Computed values

We ran PET-OMat-S (machine-learned potential) on Zr2TiNi in P4/mmm, No. 123 and found that its bulk modulus B0 is 112 GPa.